crystal; space group; case; theory; remark; result
ScAl7N8; Cm; point defect Y_Sc, chemically ordered alloy; DD-RSH-CAM; -; "maximum stable charge state 2 e; lowest stable charge state 0.00 e"
Li2PtIn; F-43m; -; r2SCAN + Boltzmann transport; this method missed its lab check; "EMFP at 295 K (ρλ product / phonon-limited resistivity) 10.7 nm; current-weighted electron mean free path at 295 K 11.5 nm"
hydroxylated bixbyite In2O3(111), with 3.4 bridging OH per nm²; -; band of the bend of OH bonded to two In (one mode per cell) at the reacting site before the step O-H* + MoO2Cl2 → O-MoO2Cl* + HCl, 1.8 nm² cell; PBEsol; "not checked against measurements; rough, from few k-points"; infrared band strength per cell, summed over the two in-plane axes 54 km/mol
dissociative electron ionisation of an isolated MgF(NH2) molecule into MgF⁺, neutral NH2 and 2 outgoing electrons; -; -; B2GP-PLYP-D3(BJ)//ωB97X-D3(BJ); not checked against measurements; thermodynamic threshold (T = 0 K) 11.38 eV
gas-phase ligand exchange Ru(EtCp)(dmpd) + Al(CH3)3 → Ru(dmpd)(CH3) + Al(EtCp)(CH3)2; -; dmpd: 2,4-dimethylpentadienyl; ωB97X-D3(BJ); -; "singlet TS entropy with respect to the isolated reactants (step 1 of 2, 298 K, 1 bar) -205.1 J/(mol K); ZPE correction to the TS enthalpy relative to the isolated reactants (singlet surface, step 1 of 2) 3.8 kJ mol⁻¹"
Mo; Im-3m; Mo vacancy, in a larger cell of 250 sites; r²SCAN; this method missed its lab check on diffusion in compounds, but not in pure metals; E_m 1.37 eV
clean Co(0001) surface; -; O atom (bonded to C, and to 3 Co of the surface) of intact adsorbed MeCHO, adsorbed at an areal density of 1.19/nm²; r2SCAN on r2SCAN+rVV10 geometries; -; "ground-state QTAIM charge of O -1.13 e; Bader charge on O in the core-hole state, including the charge of the hole -0.75 e; core-hole-induced increase in the adsorbate's Bader electron count (overestimates CT) 0.77"
single N-for-O substitution in an amorphous oxide with cation composition In:Ga:Zn = 3:2:1; -; -; HISS; "a learned potential made the glass; not checked against measurements, and a related check on crystals missed; a single hole may be bound too weakly"; standard deviation over sites of the effective correlation energy U 0.35 eV